Within DFT-HSE06, B on Al's site next to Ge on Al's site in wurtzite AlN (space group P63mc) (charge 0, spin 1/2, about C1 symmetry, nucleus: Al with 4 N at 1.88 to 1.89 Å, 3.18 Å from the atom with the most spin) (remark: this charge is never the stable one; the isotropic part lacks core polarization) is found to have an isotropic component of the aluminum-27 hyperfine interaction of 16.4 MHz and a ²⁷Al anisotropic hyperfine constant b (A∥ = a + 2b) of 1.37 MHz.
Within DFT-HSE06, the Ca–H complex (Ca_{Al}–H_{i}) in α-alumina (charge -1, spin 1/2, about C1 symmetry, nucleus: Al with 6 O at 1.84 to 1.98 Å and 1 H at 1.91 Å, 1.91 Å from the atom with the most spin) (remark: this charge is never the stable one; the isotropic part lacks core polarization) is found to have an isotropic component of the aluminum-27 hyperfine interaction of -29.0 MHz and a ²⁷Al anisotropic hyperfine constant b (A∥ = a + 2b) of 3.25 MHz.